Mo3S4Se2 (Cm), +3% biaxial strain in the (001) plane
functional: r²SCAN+D3(BJ)
calculated energy gap: 0.86 eV